Computed values

When a free-standing (0001) film of 6 cation layers cut from wurtzite (P63mc) AlN (2×2 cell, with 1 × (Cl⁻ added on the positive face and H⁺ added on the negative face) per 33 Å² cell, faces named by its polarization as cut) is calculated with PBEsol on r2SCAN+rVV10 geometries (remark: not checked against measurements; the film left that phase as it relaxed, and what it became depends on the search; the bare film is only metastable), the HCl adsorption energy per pair of charges placed on the faces, relative to the clean slab (negative if exothermic) is -8.314 eV.
We ran one-shot HSE06 on r2SCAN+rVV10 orbitals and geometries on a free-standing (101) film of 8 cation layers cut from polar orthorhombic (Pca21) Hf0.5Zr0.5O2 (polar axis c, Hf and Zr in alternate planes, with 3 HCl taken up on each face per 37 Å² cell) (remark: not checked against measurements; includes the effect of the field from its faces' net charge; the bare film is only metastable; it may have no barrier to the lower form; only metastable) and found that its average adsorption energy E_ads per HCl molecule, referenced to the clean slab (negative if favourable) is -1.272 eV.
We ran r2SCAN on r2SCAN+rVV10 geometries on a freestanding HfO2 membrane with (101) faces and 5 cation layers, derived from the tetragonal P42/nmc polymorph (indexed on a 3.6 × 3.6 × 5.2 Å cell, with 1 H2O taken up on each face per 45 Å² cell) (remark: the same calculation in r2SCAN+rVV10 missed its lab check; the bare film is only metastable) and found that its average adsorption energy E_ads per H2O molecule, referenced to the clean slab (negative if favourable) is -1.775 eV.
We ran r2SCAN+rVV10 on a freestanding ZrO2 membrane with (001) faces and 3 cation layers, derived from the polar oIII polymorph (Pca2_1) (polar axis c, 1×2 cell, with 1 × (O²⁻ added on the positive face and O²⁻ taken off on the negative face) per 53 Å² cell) (remark: not checked against measurements; the bare film is only metastable; it may have no barrier to the lower form; only metastable) and found that its reaction energy ΔE_r for placing charges on the bare slab's two surfaces (per pair, exothermic if negative) is -1.973 eV and its ionization energy shift with respect to the bare film (referenced to the bulk band edge, average of both faces) is 0.56 eV.
When a free-standing (001) film of 6 cation layers cut from θ (C2/m) Al2O3 (indexed on a 11.8 × 2.9 × 5.6 Å cell, 2×1 cell, with 1 × (O replaced by 2 F) on each face per 34 Å² cell) is calculated with one-shot HSE06 on r2SCAN+rVV10 orbitals and geometries (remark: not checked against measurements), the energy of the exchange reaction between the bare film and HF, evolving H2O, per O replaced by 2 F (negative if exothermic) is -2.337 eV and the ionization energy shift with respect to the bare film (referenced to the bulk band edge, average of both faces) is -1.54 eV.